{"compound": "moissanite-6H (silicon carbide)", "system": "+3% [0001] uniaxial strain, lateral dimensions fixed", "experiment": "unstrained SiC (6H, P63mc): band gap = 3.05 eV (298 K)", "method": "PBE0@PBE", "theoretical band gap [eV]": 3.44}
{"compound": "L12 trinickel silicide", "system": "under uniaxial strain of -0.8% in the [111] direction", "method": "DFT-PBEsol", "remark": "doubtful", "density of states within about 0.2 eV of the Fermi level [states/eV per atom]": 0.455}